Computed values

rhombohedral HgAl2Se2 in R-3m; r²SCAN; volume per atom: 28.0 Å3/atom
hexagonal CaTiB4 in P6/mmm; WC; density of states N(E) averaged over approximately E_F ± 0.2 eV: 0.322 states/eV per atom
rhombohedral FrKCl2 in R-3m; PET-MAD-S 1.6 (machine-learned potential); bulk modulus B: 15 GPa
Ti3NbCo4Ni2Al2 in Cm; PBEsol; volume per atom: 12.7 Å3/atom
tetragonal Zn8SeTe7 in P-4m2; Stillinger-Weber (force field); Voigt–Reuss–Hill shear modulus: 22.75 GPa; Young's modulus (Voigt–Reuss–Hill average): 60.32 GPa; C11: 94.05 GPa; C12: 37.17 GPa; C13: 44.38 GPa; C33: 79.52 GPa
orthorhombic Ag2CuAl3 in Cmmm; r²SCAN+rVV10; density of states N(E) averaged over approximately E_F ± 0.2 eV: 0.350 states/eV per atom
monoclinic Li2PbGeS3Se in Cm; HSE06; a: 8.033 Å; b: 9.232 Å; unit-cell edge length c: 6.136 Å; theoretical density: 4.473 g/cm3; average nearest-neighbor distance: 2.370 Å; lattice angle β of the conventional cell: 130.1 °
tetragonal PtCuGa2 in I-4m2; r²SCAN; volume per atom: 14.0 Å3/atom
tetragonal Ga5P3As2 in I-4m2; PBEsol; volume per atom: 21.1 Å3/atom
GaAl4N5 in I-4, at 5 GPa; rMS-RPBEl; theoretical direct band gap: 3.939 eV
orthorhombic Y2Rh4AlGa3 in Amm2; HSE06; ΔE_f: -1.03 eV/atom
cubic TiMoNiAl in F-43m; optB88-vdW; density of states N(E) averaged over approximately E_F ± 0.2 eV: 1.226 states/eV per atom; average Fermi velocity: 2.171 10⁵ m/s; Voigt–Reuss–Hill shear modulus: 52.73 GPa; Young's modulus (Voigt–Reuss–Hill average): 142.8 GPa; C11: 229.3 GPa; C12: 129.4 GPa
trigonal Nb3Co2Cu in P-3m1, +1% strain applied along the [11-20] axis; HSE06; density of states N(E) averaged over approximately E_F ± 0.2 eV: 0.597 states/eV per atom; strain energy per atom: 1.044 meV per atom; uniaxial tensile stress (negative in compression): 2.385 GPa
ScNaF4 in P4/mmm; PBEsol; lowest zone-center optical phonon frequency (negative if imaginary): 119.1 1/cm; average ε_∞: 2.483; n_avg (long-wavelength limit, mean over directions): 1.576; optical birefringence (extraordinary minus ordinary): -0.108; vs lab value: ScNaF4 (hexagonal): refractive index 1.431 (at 589 nm, in the basal plane)
monoclinic CuNiO2 in C2/m, ε_biax = -0.5% in the (001) plane; r²SCAN+rVV10 (remark: doubtful); volume per atom: 9.4 Å3/atom
Ge3Si5 in R3m, +0.8% uniaxial strain along [0001]; optPBE-vdW; theoretical bandgap: 0.54 eV